Calculated properties

A neutral vacancy on the Cd sublattice in CsGdCdSe3 (space group Cmcm, no. 63) (36-atom cell, from the pure elements) was studied in HSE06 (remark: doubtful: it includes the strain energy of another functional's geometry), where its ΔE_f equals 3.66 eV.